Calculated properties

compound & symmetry & system & method & remark & result \\
\hline
orthorhombic Ca$_2$In$_3$ & #43 & Zn substitutional on In (Zn$_{In}$) (site 1 of 2), site fraction 1/18 & vdW-DF-cx & - & N(E) within ~0.4 eV of E$_F$ 0.504 states/eV per atom \\
rhombohedral Sc$_4$Ag$_2$ZnAl & #166 & neutral Al antisite on the Sc site (Al$_{Sc}$) (8-fold site), 32-atom host supercell & r²SCAN & - & N(E) within ~0.4 eV of E$_F$ 0.748 states/eV per atom \\
rhombohedral La$_8$As$_3$P$_3$N & #166 & O substitutional on P (O$_{P}$), site fraction 1/6 & r²SCAN & - & N(E) within ~0.4 eV of E$_F$ 0.549 states/eV per atom \\
orthorhombic BaRhIrSn$_2$ & #22 & - & PBEsol & doubtful: it relaxed to a cell whose proportions differ from the given one's by over 8% & N(E) within ~0.4 eV of E$_F$ 0.481 states/eV per atom \\
Ir3NiB3 & R-3 & - & PBEsol & - & N(E) within ~0.4 eV of E$_F$ 0.359 states/eV per atom; Hill-averaged shear modulus G$_H$ 79.88 GPa; Young's modulus (Voigt–Reuss–Hill average) 218.1 GPa; elastic modulus C$_{11}$ 398.1 GPa; elastic modulus C$_{12}$ 251.6 GPa; elastic modulus C$_{13}$ 204.8 GPa \\
hexagonal PtZn$_2$Al & #194 & Si substitutional on Al (Si$_{Al}$), site fraction 1/8 & r²SCAN & - & N(E) within ~0.4 eV of E$_F$ 0.192 states/eV per atom \\
trigonal Mo$_2$V$_2$S$_3$Te$_5$ & #156 & - & TASK & - & N(E) within ~0.4 eV of E$_F$ 0.176 states/eV per atom; spin polarization around the Fermi energy 30.94 %; maximum site-projected spin moment 1.448 μB \\
Mg5Zn4Al4 & P-1 & neutral Al-on-Zn antisite, 26-atom cell & PBEsol & - & N(E) within ~0.4 eV of E$_F$ 0.404 states/eV per atom \\